Computed values

the (100) monoclinic Al6PAs5 surface (C2, monoclinic) (12.0 Å thick film) was studied in DFT-PBEsol, where its computed band gap equals 0.95 eV.
the (100) orthorhombic Ag2GeS2Te surface (Imm2, orthorhombic) (4.1 Å thick film) was studied in DFT-HSE06, where its computed smallest direct gap equals 2.385 eV.
Within r2SCAN+rVV10, an O atom occupying a F lattice site in trigonal RbScHgF6 (P312, trigonal) (2.78% O-doped) is found to have a net spin moment of the cell of 1 μB and a largest spin moment on one atom of 0.886 μB.
the (100) monoclinic RhAgTe4 surface (P2/m, monoclinic) (15.4 Å thick film) was studied in DFT-r2SCAN, where its mean distance to the nearest neighbour equals 2.666 Å, its distance between the film's outermost nuclei equals 13.79 Å and its shortest distance between two atoms equals 2.603 Å.
A Sn atom occupying an In lattice site (site 1 of 4) in monoclinic In4GaAlSb6 (C2, monoclinic) (substitution level 1/12) was studied in SevenNet-0 (machine-learned potential), where its substitution energy equals 0.07 eV.
Within DFT-HSE06, a Cd atom occupying an Ag lattice site in cubic KAg3ZrSe4 (P-43m, cubic) (16.7% Cd-doped) is found to have a computed widest gap near the Fermi level of 1.455 eV and a computed gap between filled and empty levels of 0.000 eV.
Within DFT-PBEsol, monoclinic Fr2N2Br (C2/m, monoclinic) is found to have a density of states within about 0.2 eV of the Fermi level of 0.595 states/eV per atom.
Neutral antisite Al on the Mg sublattice (site 2 of 7) in orthorhombic Mg14AlSn (Amm2, orthorhombic) (supercell of 32 atoms) was studied in DFT-r2SCAN (remark: doubtful), where its density of states within about 0.4 eV of the Fermi level equals 0.378 states/eV per atom.